At the r²SCAN level, an O atom (bonded to 2 Ga and 1 Zn; 3.54 Å from the defect) at interstitial H (charge -1; as a hydroxyl; nearest metals Zn at 2.5 Å, In at 2.8 Å, Ga at 2.9 Å, In at 2.9 Å and Ga at 3.5 Å) in amorphous InGaZnO4 with a low mass density of 4.75 g cm⁻³ (remark: such values missed their lab check; a learned potential made the glass; it may ionize in a larger cell; metals trap two of the electrons, and in HSE06 such forms are almost never as stable as charge +1; includes a lasting rearrangement of the glass) shows an oxygen-17 quadrupolar coupling C_Q of 5.91 MHz and an electric field gradient asymmetry parameter of 0.39.